Task: estimate the DFT-HSE06 result for Hf2PbCaO6 (space group Imm2) ((100) plane strained biaxially by +2%).
Answer: theoretical electronic band gap 4.39 eV

Q: What does DFT-r2SCAN give for L12 Pt3Mn ((110) plane strained biaxially by +1.6%)?
A: The magnetic moment per atom is 1.17 μ_B/atom.
Experimentally, unstrained Pt3Mn (Cu3Au type, Pm-3m) has a saturation moment per atom of 1.01 μB (0 K, ordered state).

Task: estimate the DFT-r2SCAN result for IrNb5 (space group Cmmm).
Answer: frequency of the lowest Γ-point optical mode (negative values denote imaginary frequencies) 103.8 cm^-1

Task: estimate the PBEsol+SOC result for Hf4Ti (space group R-3m) (remark: doubtful).
Answer: magnetic moment per atom 0.00 μ_B/atom

Task: estimate the DFT-r2SCAN result for CrVB2 (space group Amm2) (at p = 2.5 GPa) (remark: without LO-TO splitting).
Answer: top zone-centre optical mode 817 cm^-1

Q: What does DFT-PBEsol give for Ga5As2Sb3 (space group R-3m)?
A: The enthalpy of formation is -0.01 eV per atom.

Q: What does DFT-HSE06 give for silica (space group C2) ((010) biaxial strain, ε_∥ = -2.4%, ε_⊥ = 0)?
A: The frequency of the lowest Γ-point optical mode (negative values denote imaginary frequencies) is 39.06 cm^-1.

Q: What does GFN1-xTB (tight binding) give for B2PAs (space group P-4m2) (at 12 GPa)?
A: The volume is 11.7 Å³ per atom.

Q: What does PET-OMat-S (machine-learned potential) give for ZnTiLaGe2 (space group I-4m2)?
A: The elastic stiffness c44 is 44.02 GPa, the VRH Poisson's ratio is 0.277, the polycrystalline longitudinal elastic wave velocity v_l is 4.605 km/s, the shear sound speed (polycrystalline) is 2.559 km/s and the θ_D from the mean sound velocity is 310.0 K.

Task: estimate the r2SCAN+SOC result for FePtF6 (space group R-3).
Answer: magnetic moment per atom 0.50 μ_B/atom

Q: What does PET-OMAD-S (machine-learned potential) give for AlIn3Te4 (space group Pm-3m)?
A: The VRH shear modulus G is 19.25 GPa, the E_VRH is 50.85 GPa, the maximum zone-centre vibrational frequency of the computational cell is 129.0 cm^-1, the ΔH_mix relative to InTe (Fm-3m) and AlTe (Fm-3m) is 25.40 meV per atom, the VRH Poisson's ratio is 0.321 and the polycrystalline longitudinal elastic wave velocity v_l is 3.338 km/s.

Task: estimate the PET-OMAD-S (machine-learned potential) result for Sn3Co2Si (space group Pn-3m).
Answer: VRH shear modulus G 45.89 GPa, E_VRH 121.6 GPa, maximum zone-centre vibrational frequency of the computational cell 252.5 cm^-1, VRH Poisson's ratio 0.325, polycrystalline longitudinal elastic wave velocity v_l 4.710 km/s and shear sound speed (polycrystalline) 2.399 km/s